* Sn substituting for Ga near the a-Al₂O₃/a-InGa₃Zn₂O₈ interface, 0.7 Å into the amorphous InGa3Zn2O8 from interface 1, at a site bonded to 4 O: HISS (remark: one site in one model; shallow levels aren't counted; includes a wider rearrangement of the stack) most stable defect charge state with the Fermi energy at the amorphous InGa₃Zn₂O₈ valence-band edge 1 e, charge state of lowest formation energy at the conduction band minimum of amorphous InGa₃Zn₂O₈ -1 e